Within scalar-relativistic Hartree-Fock, an isolated Br⁰–Nb⁰ atom pair (lowest electronic state found, classical scattering by the repulsive part of the potential, by centre-of-mass energy) (remark: not checked against measurements) is found to have a σMT(E = 100 eV) of 4.91 Å², a σMT(E = 300 eV) of 3.00 Å², a σMT(E = 1000 eV) of 1.56 Å² and a σMT(E = 3000 eV) of 0.823 Å².